{"formula": "NiAl4", "sg": "I4/m, No. 87", "case": "-2.4% biaxial strain in the (001) plane", "xc": "HSE06", "density of states within about 0.2 eV of the Fermi level [states/eV per atom]": 0.329, "energy relative to the unstrained cell [meV/atom]": 12.07, "mean in-plane stress, positive in tension [GPa]": -6.045}
{"formula": "Sc3VCo4", "sg": "P4/mmm", "xc": "BEEF-vdW", "density of states within about 0.2 eV of the Fermi level [states/eV per atom]": 0.835}
{"formula": "V3PdCu", "sg": "I4mm, No. 107", "case": "+3% biaxial strain in the (001) plane, other dimensions held", "xc": "vdW-DF2", "density of states within about 0.2 eV of the Fermi level [states/eV per atom]": 0.940}
{"formula": "Sn2ZrSe4Te2", "sg": "P-3m1", "xc": "r²SCAN", "density of states within about 0.2 eV of the Fermi level [states/eV per atom]": 0.169}
{"formula": "VPtTe4", "sg": "P2/m", "xc": "vdW-DF2", "density of states within about 0.2 eV of the Fermi level [states/eV per atom]": 0.672, "spin polarisation near the Fermi level [%]": 46.26, "largest spin moment on one atom [μB]": 1.646}
{"formula": "V2RuNi3", "sg": "P4/mmm, No. 123", "xc": "HSE06", "density of states within about 0.2 eV of the Fermi level [states/eV per atom]": 0.728}
{"formula": "HfZrB4", "sg": "P6/mmm", "xc": "HSE06", "density of states within about 0.2 eV of the Fermi level [states/eV per atom]": 0.092}
{"formula": "Ru2Ni3Ag3", "sg": "Pmm2, No. 25", "xc": "HSE12", "density of states within about 0.2 eV of the Fermi level [states/eV per atom]": 0.146, "spin polarisation near the Fermi level [%]": 34.55, "largest spin moment on one atom [μB]": 2.103}
{"formula": "Fe4PtPd", "sg": "F-43m, No. 216", "case": "-1% uniaxial strain along [001]", "xc": "PBEsol", "density of states within about 0.2 eV of the Fermi level [states/eV per atom]": 0.734, "spin polarisation near the Fermi level [%]": -5.98, "largest spin moment on one atom [μB]": 2.255, "magnetocrystalline anisotropy (positive for an easy axis) [meV/atom]": -0.051, "magnetocrystalline anisotropy per volume (positive for an easy axis) [MJ/m³]": -0.664, "orbital moment of the most magnetic element [μB]": 0.034}
{"formula": "TaZr4W5", "sg": "P4/mmm, No. 123", "xc": "PBEsol", "density of states within about 0.2 eV of the Fermi level [states/eV per atom]": 1.375, "shear modulus (Hill average) [GPa]": 46.23, "Young's modulus (Hill average) [GPa]": 128.2, "elastic constant C11 [GPa]": 250.1, "elastic constant C12 [GPa]": 166.9, "elastic constant C13 [GPa]": 152.0}
{"formula": "BaAu", "sg": "Pnma, No. 62", "xc": "PBEsol", "density of states within about 0.2 eV of the Fermi level [states/eV per atom]": 0.632}
{"formula": "LaSb", "sg": "P4/mmm, No. 123", "xc": "LDA", "density of states within about 0.2 eV of the Fermi level [states/eV per atom]": 0.948, "mean Fermi velocity [10⁵ m/s]": 3.527}
{"formula": "LiYbAu2P2", "sg": "P-3m1, No. 164", "xc": "LDA", "remark": "doubtful: differences from other cells or methods may come from unequal k-meshes, smearings or other settings", "density of states within about 0.2 eV of the Fermi level [states/eV per atom]": 0.083}
{"formula": "Hf2NbMo3", "sg": "R-3m, No. 166", "xc": "MVS", "density of states within about 0.2 eV of the Fermi level [states/eV per atom]": 0.521}
{"formula": "Ti6HfAl", "sg": "P-6m2, No. 187", "xc": "HSE06", "density of states within about 0.2 eV of the Fermi level [states/eV per atom]": 0.507}
{"formula": "FrHgCu2S2", "sg": "C2/m, No. 12", "xc": "PBEsol", "density of states within about 0.2 eV of the Fermi level [states/eV per atom]": 0.571, "shear modulus (Hill average) [GPa]": 8.98, "Young's modulus (Hill average) [GPa]": 23.73, "Poisson's ratio (Hill average)": 0.321, "longitudinal speed of sound in a polycrystal [km/s]": 2.371, "transverse speed of sound in a polycrystal [km/s]": 1.217}
{"formula": "RhCo", "sg": "R-3m", "xc": "vdW-DF-cx", "density of states within about 0.2 eV of the Fermi level [states/eV per atom]": 1.595, "mean Fermi velocity [10⁵ m/s]": 3.507, "spin polarisation near the Fermi level [%]": -10.91, "largest spin moment on one atom [μB]": 1.636}
{"formula": "WPtS4", "sg": "P-3m1, No. 164", "xc": "rev-vdW-DF2", "density of states within about 0.2 eV of the Fermi level [states/eV per atom]": 0.194}
{"formula": "V4CrIr5", "sg": "P4/mmm, No. 123", "xc": "PBEsol", "density of states within about 0.2 eV of the Fermi level [states/eV per atom]": 1.061}
{"formula": "HfTi2B4", "sg": "Immm, No. 71", "xc": "SCAN+rVV10", "density of states within about 0.2 eV of the Fermi level [states/eV per atom]": 0.290}
{"formula": "Sc2AlCo3", "sg": "R-3m", "xc": "PBEsol+SOC", "density of states within about 0.2 eV of the Fermi level [states/eV per atom]": 1.180}
{"formula": "FeMnS3", "sg": "P2_1/m, No. 11", "xc": "PBEsol+SOC", "density of states within about 0.2 eV of the Fermi level [states/eV per atom]": 0.714, "largest spin moment on one atom [μB]": 2.240, "largest orbital moment on one atom, in size [μB]": 0.020}
{"formula": "Ta5W3", "sg": "R32, No. 155", "case": "+1% uniaxial strain along [0001]", "xc": "PBEsol", "density of states within about 0.2 eV of the Fermi level [states/eV per atom]": 1.087, "energy relative to the unstrained cell [meV/atom]": 0.687, "uniaxial stress, positive in tension [GPa]": 1.142}
{"formula": "Lu3ScGe4", "sg": "Cm, No. 8", "case": "+2% biaxial strain in the (010) plane, other dimensions held", "xc": "r²SCAN", "density of states within about 0.2 eV of the Fermi level [states/eV per atom]": 0.420, "mean in-plane stress, positive in tension [GPa]": 4.179}